Task: estimate the r2SCAN on HSE06 geometries result for the B-Al pair (B_C–Al_C) in cubic diamond (carbon) (charge +1, spin 1/2, about Cs symmetry, nucleus: Al with 3 C at 1.80 to 1.84 Å and 1 B at 1.92 Å, part of the defect, 1.84 Å from the atom with the most spin) (remark: probably depends on the cell's size; the sign means little, as η is near 1).
Answer: quadrupole coupling eQVzz/h of ²⁷Al 23.2 MHz

Task: estimate the DFT-HSE06 result for the Se-S pair (Se_Si–S_Si) in diamond cubic silicon (#227) (charge +1, spin 1/2, about C3v symmetry, nucleus: Si with 1 S at 2.29 Å and 3 Si at 2.33 to 2.36 Å, with the most spin, mean of 3 alike) (remark: probably depends on the cell's size; sensitive to the k-mesh).
Answer: net spin on the atom (in its Voronoi cell) 0.056 electrons, net s spin on the atom (in its PAW sphere) 0.002 electrons, net p spin on the atom (in its PAW sphere) 0.017 electrons and net d spin on the atom (in its PAW sphere) 0.001 electrons

Task: estimate the rev-vdW-DF2 result for the band of the Si-O stretch of OH bonded to Si (mixed with the motion of the slab's own bonds; bend of OH bonded to Si; 5 modes per cell) at the reacting site before the step O-Hf(C5H5)(OH)2* + H2O → O-Hf(OH)3* + CpH (earlier: HfCp(NMe2)3 binds at O-H and loses NMe2 as HNMe2, then H2O replaces the grafted group's NMe2 with OH, releasing HNMe2 (twice)) on OH-terminated α-cristobalite SiO2(101) with 4.9 single Si-OH groups per nm² (1.6 nm² cell) (remark: such values missed their lab check in r2SCAN+rVV10).
Answer: harmonic wavenumber (intensity-weighted mean) 906 cm-1

Q: What does r2SCAN with semicore states give for an O atom (bonded to 2 In, 1 Ga and 1 Zn at 1.88 to 2.61 Å) in amorphous In-Ga-Zn oxide (In:Ga:Zn = 1:1:2) (defect-free, quenched sample 8) (remark: such values missed their lab check; a learned potential made the glass)?
A: The quadrupole coupling C_Q of ¹⁷O is 3.08 MHz.

Q: What does LAK on r2SCAN geometries give for an O atom (neighbours Ga at 1.88 Å (which has 3 O), Ga at 1.88 Å (5 O), In at 2.13 Å (5 O); 3.28 Å from the defect) at an O vacancy holding one H (charge 0; as H on metal; the missing O was bonded to 2 Ga and 1 Zn; nearest metals Ga at 2.0 Å, Zn at 2.0 Å, Ga at 2.1 Å, Ga at 3.4 Å and Zn at 3.9 Å) in amorphous In-Ga-Zn-O (In:Ga:Zn = 1:3:2) (remark: a learned potential made the glass; this form is never the stable one in HSE06)?
A: The net s spin on the atom (in its PAW sphere) is 0.008 electrons and the net p spin on the atom (in its PAW sphere) is 0.046 electrons.

Q: What does DFT-r2SCAN give for AlAs (F-43m) (under a constant hydrostatic tension of 2 GPa, in tension along [111], other stresses relaxed, stress and strain counted from the hydrostatic state)?
A: The transverse strain (along [1-10], at 15% tensile strain) is -1.3 % and the transverse strain (along [1-10], at 17.5% tensile strain) is -1.3 %.

Task: estimate the PBEsol on HSE06 geometries result for the La-F pair (La_Hf–F_O) in monoclinic hafnium oxide (charge -1, spin 1/2, on the O site with 3 Hf at a mean 2.08 Å, about C1 symmetry, nucleus: La with 6 O at 2.22 to 2.43 Å and 1 F at 2.34 Å, part of the defect, 4.23 Å from the atom with the most spin) (remark: this charge is never the stable one).
Answer: net spin on the atom (in its Voronoi cell) 0.001 electrons

Task: estimate the HISS result for a Sb atom occupying a La lattice site (Sb_La) in hexagonal lanthanum oxide (#164) (net spin 0 μB at charge +2 and 1 μB at charge +1, in a metastable form at charge +2) (remark: one charge is never the lowest (negative U); such values missed their lab check).
Answer: relaxation energy (charge +2, from the geometry of charge +1) 1.49 eV, Huang Rhys factor (charge +2, from the geometry of charge +1) 60, effective phonon energy (charge +2, along the +2/+1 configuration coordinate) 21 meV, relaxation energy (charge +1, from the geometry of charge +2) 1.99 eV, Huang Rhys factor (charge +1, from the geometry of charge +2) 62 and effective phonon energy (charge +1, along the +2/+1 configuration coordinate) 29 meV

Task: estimate the r2SCAN ΔSCF on r2SCAN+rVV10 geometries result for a surface In atom (bonded to 5 O, and to O of the adsorbate; 1.4 Å below the adsorbate-free surface's top heavy atom; one of 2 alike) beside the adsorbed product of the step OH* + HCOOH → O2CH* + H2O on hydroxylated bixbyite In2O3(111) surface with 3.4 bridging OH groups per nm² (coverage 0.56 per nm²) (remark: the product may have lower forms).
Answer: core-level In 3d5/2 binding-energy shift (relative to the substrate's own line) 0.15 eV, initial-state part of the In 3d5/2 shift (relative to the substrate's own line) 0.01 eV and final-state (screening) part of the In 3d5/2 shift (relative to the substrate's own line) 0.14 eV

Q: What does LAK on r2SCAN geometries give for a Zn atom (bonded to 4 O; 3.05 Å from the defect) at interstitial H (charge -1; as a hydroxyl; nearest metals Zn at 2.3 Å, Zn at 2.6 Å, In at 2.7 Å, In at 2.9 Å and In at 2.9 Å) in amorphous In-Ga-Zn oxide (In:Ga:Zn = 5:1:6) (remark: such values missed their lab check; a learned potential made the glass; it may ionize in a larger cell; metals trap two of the electrons, and in HSE06 such forms are almost never as stable as charge +1; includes a lasting rearrangement of the glass)?
A: The quadrupole coupling C_Q of ⁶⁷Zn is 20.0 MHz.

Q: What does DFT-r2SCAN give for a Zn atom (neighbours O at 1.92, 2.00, 2.14 and 2.41 Å; H at 1.61 Å; nearest metal Zn at 2.92 Å; 1.61 Å from the defect) at interstitial H (charge -1; as H on metal; nearest metals Zn at 1.6 Å, Zn at 1.6 Å, Zn at 2.8 Å, Zn at 2.9 Å and Zn at 3.2 Å) in amorphous Ga-Zn oxide (Ga:Zn = 1:5) (remark: not checked against measurements; a learned potential made the glass; usually not the lowest form at this charge; includes a lasting rearrangement of the glass; without the cell's charged background, about 0.2 eV higher per unit of positive charge; with the core hole its sign may differ)?
A: The initial-state Zn 1s binding-energy shift (relative to its element's mean in the defect-free film) is 0.06 eV and the initial-state Zn 1s binding-energy shift (relative to the same atom without the defect) is 0.14 eV.

Task: estimate the DFT-r2SCAN result for an Au atom occupying a Hf lattice site (Au_Hf) in HfZrO4 (HZO) (#7) (net spin 0 μB at charge -1 and 1 μB at charge -2) (remark: such barriers missed their lab check, and real ones can be far lower).
Answer: classical capture barrier from the configuration-coordinate curves (electron capture at charge -1) 0.23 eV and Marcus capture barrier (electron capture at charge -1) 0.24 eV

Q: What does PBE0-D3(BJ)/SMD//B3LYP-D4 give for Si-Si back-bond oxidation of corner SiF-Si on an H-saturated Si10 cluster mimicking a (111) silicon face, by H2O2 and HF in water (3 further explicit waters, etchant at 1 mol/L, its parts already together, multistep oxidation) (remark: this method missed its lab check; a structure keeps a stray imaginary mode)?
A: The Gibbs energy of the intermediate relative to the separated reactants (adduct, 25 °C) is 68.0 kJ/mol.

Q: What does r2SCAN+rVV10 give for the Si_B–H_ad complex in free-standing monolayer h-BN (remark: depends on the cell's size; not checked against measurements)?
A: The binding energy (positive if they attract) (between neutral defects) is 4.02 eV.

Task: estimate the result of a mean-field microkinetic model on optB88-vdW//rev-vdW-DF2 (worse than guessing on published processes) for thermal ALD of Ir on Ir(111) from Ir(CH2CHCH2)(CO)3, then HCOOH (doses: 10 Pa for 2 s then 100 Pa for 10 s, with 5 s purges) (remark: this model missed its lab check; the model has no sink for the precursor's carbon, so any that stays limits growth; unlimited, CVD-like growth from an endless supply of gas, with solid C favoured; not yet steady).
Answer: net Ir growth per cycle (100 °C) 2.8 atoms/nm²

Q: What does harmonic transition-state theory on RPBE//rev-vdW-DF2 give for the elementary step N2H4* → NH2NH* + H* on C2H5-covered Ru(0001) with 5.9 preadsorbed C2H5 per nm² (1.02 nm² cell) (remark: the reactant is unbound in this method, so this means little)?
A: The log10 of the forward rate constant in s⁻¹ (200 °C) is 8.5, the log10 of the forward rate constant in s⁻¹ (300 °C) is 9.4 and the log10 of the forward rate constant in s⁻¹ (400 °C) is 10.0.

Q: What does BEEF-vdW on rescaled rev-vdW-DF2 geometries give for S diffusion away from the bulk at the Sc-terminated ScSi(010) surface (axes c < a < b, 1.7 S atoms/nm², from its most stable site 2.15 to 4.3 Å deep to that up to 2.15 Å deep) (remark: not checked against measurements; metastable, as a structure with a displaced host atom lies over 1 eV lower; a whole plane shifted sideways, so it may depend on the slab's size; a lower route may have been missed; the saddle leads to a state with a displaced host atom; not the effective barrier, as the route passes a lower minimum that would trap the atom)?
A: The energy of the saddle point relative to the starting site (without zero-point energy) is 1.21 eV.

Task: estimate the r2SCAN+rVV10 result for a t-ZrO2 (101) slab in vacuum (P42/nmc, 6 cation layers) (indexed on a 3.6 × 3.6 × 5.2 Å cell, bare, doped with 2 Ga for Zr and 1 O vacancy per 45 Å² cell, dopants in the second cation layer) (remark: not checked against measurements; the k-mesh can miss a band edge).
Answer: ionisation energy (face near the dopants) 6.94 eV, ionisation energy (far face) 7.15 eV, electron affinity (face near the dopants) 2.78 eV, electron affinity (far face) 2.98 eV and calculated band gap (counting any surface states) 4.17 eV

Q: What does DFT-HSE06 give for a Ga vacancy near the interface of Si3N4 on the polar faces of Al0.25Ga0.75N (5.8 Å into the Al0.25Ga0.75N from interface 1, the metal face, (0001), of Al0.25Ga0.75N against Si3N4, at a site bonded to 4 N, Fermi level at the VBM of Al0.25Ga0.75N, against α-Ga) (remark: one site in one model; a hybrid's energy for a metal is a doubtful reference; not checked against measurements)?
A: The formation energy (charge 0) is 7.77 eV, the formation energy (charge -1) is 9.27 eV, the formation energy (charge -2) is 11.31 eV and the formation energy (charge -3) is 13.73 eV.

Task: estimate the B3LYP-D4/C-PCM result for the first transition state in the aqueous oxidation of the Si-Si bond of SiH(OSiH3)2-SiH3 (a cluster model of silicon's native oxide) by peracetic acid with HF (3 further explicit waters, etchant at 1 mol/L, its parts already together, multistep oxidation; at this point: Si-O forms and 3 H transfers).
Answer: Si-Si distance (bond to the leaving group) 2.342 Å, magnitude of the imaginary frequency 117 cm-1, Si-O distance (forming bond) 2.135 Å and angle between the forming bond and the bond to the leaving group 84 degrees

Task: estimate the DD-RSH-CAM result for a Be atom occupying a Ge lattice site (Be_Ge) in rutile germanium dioxide.
Answer: distance from the Be atom to its nearest neighbour, O (charge 0) 1.58 Å, displacement of the Be atom from the lattice site (charge 0) 0.82 Å, distance from the Be atom to its nearest neighbour, O (charge -2) 1.86 Å and displacement of the Be atom from the lattice site (charge -2) 0.03 Å

Task: estimate the r2SCAN+rVV10 result for the etch step *GaCl + HCl(g) → *GaCl-Cl + H (on 1 Sb) (HCl splitting its H-Cl bond; once the site has reacted with 1 HCl) on bare GaSb(110) (1.58 nm² cell) (remark: the saddle covers only a later part of the step).
Answer: Ga-Cl distance at the transition state (a bond that the reaction forms) 2.50 Å and Cl-H distance at the transition state (a bond that the reaction breaks) 1.51 Å

Task: estimate the r2SCAN-D4//ωB97X-D3(BJ) result for the gas-phase dissociative electron attachment e⁻ + SePhCl → SePh + Cl⁻ (remark: not checked against measurements).
Answer: thermochemical threshold energy at 0 K -1.10 eV

Q: What does r2SCAN+rVV10 give for the removal of one surface atom as PO(g) on clean InP(110) surface after uptake of 0.7 O atoms/nm² (1.47 nm² cell) (remark: not checked against measurements; an upper bound; this coverage is unstable against its neighbours, or a lower structure was missed)?
A: The removal energy (at the easiest site found, with any ligands taken from the surface) is 3.34 eV.

Q: What does harmonic transition-state theory on r2SCAN+rVV10//rev-vdW-DF2 give for the reaction MoCp2* → Mo(cyclo[CCHCHCHCH])(Cp)* + H* on Mo/Si-terminated tetragonal MoSi2(110) (remark: the same calculation in rev-vdW-DF2 missed its lab check on barriers)?
A: The log10 of the forward rate constant in s⁻¹ (200 °C) is 9.8, the log10 of the forward rate constant in s⁻¹ (300 °C) is 10.4 and the log10 of the forward rate constant in s⁻¹ (400 °C) is 10.8.

Task: estimate the LC-ωPBE-D3(BJ)/SMD//B3LYP-D4 result for the aqueous Si–Ge oxidation reaction between H2SO5 and the SiH2(OH)–GeH3 molecular cluster model of SiGe (3 further explicit waters, etchant at 1 mol/L, its parts already together, multistep oxidation) (remark: this method missed its lab check; no saddle was found, so a constrained structure stands in for it).
Answer: Gibbs energy of the first transition state relative to the separated reactants (Si-O forms and 2 H transfers, 25 °C) 57.6 kJ/mol

Q: What does DFT-HSE06 give for the Y-N pair (Y_Al–N_O) in α-alumina (#167) (in its lowest form at each charge) (remark: the pair may not be bound; not checked against measurements)?
A: The relaxation volume (charge -1, Fermi level at the valence band top) is 16.5 Å³, the relaxation volume (charge -1, Fermi level at the conduction band bottom) is 8.3 Å³, the slope of the formation energy with tensile biaxial strain in the (001) plane (charge -1, Fermi level at the valence band top) is -599 meV/%, the slope of the formation energy with tensile strain under uniaxial stress along [100] (charge -1, Fermi level at the valence band top, minimum over orientations) is -216 meV/% and the slope of the formation energy with tensile strain under uniaxial stress along [100] (charge -1, Fermi level at the valence band top, maximum over orientations) is -201 meV/%.

Task: estimate the HSE06 on r2SCAN geometries result for an O atom (neighbours Ga at 1.80 Å (which has 4 O), In at 2.09 Å (5 O), In at 2.17 Å (6 O); 2.52 Å from the defect) at an O vacancy holding one H (charge -1; as H on metal; the missing O was bonded to 1 In and 3 Ga; nearest metals Ga at 1.4 Å, Ga at 2.0 Å, Ga at 2.3 Å, In at 3.1 Å and Ga at 3.3 Å) in amorphous In-Ga oxide (In:Ga = 1:2) (remark: such values missed their lab check; a learned potential made the glass; metals trap two of the electrons, and in HSE06 such forms are almost never as stable as charge +1).
Answer: quadrupole coupling C_Q of ¹⁷O 4.67 MHz and field-gradient asymmetry η 0.69

Q: What does harmonic transition-state theory on r2SCAN+rVV10//rev-vdW-DF2 give for RuH(PF3)* → Ru(PF3)* + H* on Al/Ru-terminated RuAl(110) (remark: the same calculation in rev-vdW-DF2 missed its lab check on barriers; the barrier may be far too high, as the path may not begin at the reactant's lowest pose; the slab's lower magnetic state isn't used)?
A: The log10 of the backward rate constant in s⁻¹ (300 °C, per site at unit coverages) is 11.0.

Task: estimate the TASK on r2SCAN geometries result for MgZnO2:Al (space group Pmc2₁) with Al substituting 6.25% of Zn, [Al_Zn] = 1.3×10²¹ cm⁻³ (ordered alloy, periodic array of neutral dopants, at the undoped r2SCAN lattice, no spin-orbit coupling) (remark: not checked against measurements).
Answer: Fermi level above the conduction band edge (undoped host with as many electrons in rigid bands) 1.021 eV and density of states at the Fermi level (undoped host with as many electrons in rigid bands) 2.3e+21 per eV per cm³

Q: What does DFT-r2SCAN give for Si on P's site at the Ga core of the 30° Shockley partial in GaP (F-43m) (Burgers vector 1/6⟨112⟩, line along ⟨110⟩, glide plane (111), core structure: glide set, with its core atoms paired along the line, one defect per 15.4 Å of line)?
A: The distance from Si to its nearest atom (in the bulk, charge -1) is 2.35 Å and the Löwdin charge of Si (in the bulk, charge -1) is -0.08 e.

Q: What does HISS give for the Hf-C pair (Hf_Si–C_Si) in β-silicon nitride (net spin 0 μB at charge 0 and 1 μB at charge -1) (remark: such barriers missed their lab check, and real ones can be far lower)?
A: The classical capture barrier from the configuration-coordinate curves (electron capture at charge 0) is 1.75 eV, the Marcus capture barrier (electron capture at charge 0) is 0.76 eV, the classical capture barrier from the configuration-coordinate curves (hole capture at charge -1) is 1.55 eV and the Marcus capture barrier (hole capture at charge -1) is 2.26 eV.